compound, system, method, remark, result
"a-Si3N4 (4.3 F nm⁻², 4.3 NH nm⁻²)", "etch step (*N)3SiF + FNO(g) → (*N)2SiF2 + *N(NO) (FNO breaking the Si-N back bond), at the Si atom initially bonded to one F (1.58 Å) and three N (1.73, 1.77, 1.80 Å), 1.77 Å bond cleaved, 1.16 nm² surface cell", r²SCAN+rVV10, "not checked against measurements; its edge-sharing tetrahedra may be unusually reactive; one patch of a glass that a learned potential made; one site of one small amorphous model; the surface is metastable, as it has a lower form", energy of reaction (infinitely separated reactants to product) -1.29 eV
"bare Si(100), with buckled dimers (p(2×2))", "one impact of a neutral 25 eV C atom, incident along the normal, aimed at a point 0.1 Å from the highest Si atom, on a line that passes 0.10 Å from Si at the top and 1.82 Å from Si 1.4 Å below the top, slab at 0 K, depths below the host's highest atom, negative above it", r²SCAN molecular dynamics, "one trajectory, not a mean", lattice kinetic energy of the slab at time 0.4 fs 0.00 eV; lattice kinetic energy of the slab at time 3.6 fs 0.00 eV; lattice kinetic energy of the slab at time 6.6 fs 0.01 eV; lattice kinetic energy of the slab at time 9.6 fs 0.01 eV; lattice kinetic energy of the slab at time 13.2 fs 4.37 eV; lattice kinetic energy of the slab at time 15.1 fs 16.72 eV
gaseous NiMe2(tmeda)⁺, "doublet, cation of: dimethyl(tetramethylethylenediamine)nickel", ωB97X-D3(BJ), -, maximum C–Ni–N valence angle 165 deg; angle between two Ni–N bonds 87 deg
Co(0001) with adsorbed Al(CH3)Cl2, -, detailed balance with unit sticking on RPBE//rev-vdW-DF2, "the same calculation in rev-vdW-DF2 missed its lab check on binding energies; a bond is so stretched that an adsorbate may be little more than its pieces; some starts fell apart, so it may be short-lived", log10 of the thermal desorption rate constant k_des in s⁻¹ at 200 °C 11.9; log10 of the thermal desorption rate constant k_des in s⁻¹ at 300 °C 12.6; log10 of the thermal desorption rate constant k_des in s⁻¹ at 400 °C 13.1
a shorted capacitor of polar (Pca21) Hf0.5Zr0.5O2 (111) between Rh(111) electrodes, "6 cation planes thick, ordered alloy, fcc Rh strained to fit the film, abrupt single-domain model, polarization counted from cubic fluorite, with 1/2 O removed and 1/2 N added for each outermost cation at its top interface, polarized away from the top interface", r²SCAN+rVV10, not checked against measurements, polarisation along the film normal at mid-thickness as a proportion of its bulk value 108 %
amorphous InGaZnO_x (In/Ga/Zn molar ratio 1/3/6), "In atom (bonded to 5 O at 2.11 to 2.21 Å), non-defective cell, melt-quench realization 8", r²SCAN with semicore states, "such values missed their lab check, which had only other elements; a learned potential made the glass", quadrupole coupling constant C_Q of ¹¹⁵In 257 MHz
amorphous SiO2 with 4.1 OH per nm², "etch step (*O)3SiF + HCl(g) + NH3(g) → (*O)2SiClF + *OH + NH3(g) (HCl breaking the Si-O back bond, with NH3 as the proton's relay), at the Si that starts bonded to F at 1.58, O at 1.60, O at 1.61 and O at 1.63 Å, whose 1.63 Å bond breaks, 1.45 nm² cell", r²SCAN+rVV10, "not checked against measurements; one patch of a glass that a learned potential made; one site of one small amorphous model; the reference surface relaxed to a lower form; the surface is metastable, as it has a lower form", "energy of the separated products relative to the separated reactants -0.70 eV; rxn energy (sep. reactants → sep. products, best site found) -0.75 eV; adsorbed product complex energy with respect to the isolated reactants -1.68 eV; desorption energy of the gas-phase product 0.98 eV"
amorphous In-Zn oxide (In:Zn = 2:1), "O atom (neighbours Zn at 2.03 Å (which has 4 O), Zn at 2.08 Å (4 O), In at 2.09 Å (5 O), In at 2.17 Å (5 O); 3.36 Å from the defect) at an O vacancy (charge +2; the missing O was bonded to 3 In; nearest metals In at 2.0 Å, In at 2.3 Å, Zn at 3.3 Å, In at 3.3 Å and In at 3.6 Å)", r²SCAN with a full core hole, such values missed their lab check; a learned potential made the glass; the structure isn't a minimum in HSE06; includes a lasting rearrangement of the glass, chemical shift of the O K absorption edge onset vs. the same atom with the defect absent -0.24 eV; O K-edge absorption centroid shift relative to the same atom without the defect 0.42 eV
a-Na2Si2O5, one triplet O2 molecule, rev-vdW-DF2 on r²SCAN+rVV10 geometries, "not checked against measurements; a learned potential made the glass; the search can miss sites where the gas takes an electron or reacts; in some cells a lower path may be missing, or one of the path's saddles is unconfirmed, so the barrier may be too low", "median activation energy of permeability for 5 model cells (peak of the lowest-barrier path across the glass, gas-phase reference) 1.33 eV; activation energy for diffusion, from the most stable site to the top of the easiest path through the glass (median of 5 cells) 1.12 eV"
reaction Mo(CH2CHCH2)Cp(CO)2* → MoCp(CO)2* + CH2CHCH2* on Mo(321) precovered with 10.8 NH per nm², 1.67 nm² surface supercell, RPBE//rev-vdW-DF2, "an adsorbed state may be short-lived; it may split as it lands; only an estimate, as no saddle converged; the reactant is unbound in this method, so this means little", activation barrier relative to the adsorbed reactant 2.27 eV
m-hafnium oxide, "Lu incorporated on the Hf sublattice next to Sn incorporated on the Hf sublattice, most stable configuration of each charge state", DD-r²SCAN, not checked against measurements, "lowest principal value of the defect elastic dipole, q = -1, Fermi energy at the valence-band maximum (expansion positive) 3.1 eV; second-largest principal value of the elastic dipole tensor Pij at q = -1 with the Fermi level at the valence band edge (positive sign for expansion) 6.6 eV; maximum principal elastic dipole, charge -1, EF − E_VBM = 0 (positive for expansion) 13.6 eV"
amorphous In-Ga oxide (In:Ga = 1:1), "In atom (with a share of the trapped electrons; neighbours O at 2.18, 2.22, 2.31, 2.40 and 2.51 Å; nearest metal Ga at 2.86 Å; 1.98 Å from the defect) at an O vacancy with one H 2.1 Å away (charge -1; as H on metal; the missing O was bonded to 2 In and 1 Ga; the metals nearest to the vacant site are Ga at 1.6 Å, In at 2.0 Å, In at 2.2 Å, In at 3.7 Å and Ga at 3.7 Å)", HSE06 ΔSCF on r²SCAN geometries, "not checked against measurements; a learned potential made the glass; it may ionize in a larger cell; metals trap two of the electrons, and in HSE06 such forms are almost never as stable as charge +1; without the cell's charged background, about 0.2 eV higher per unit of positive charge", core-electron binding energy shift ΔCEBE of In 3d from the In mean in the defect-free film -0.28 eV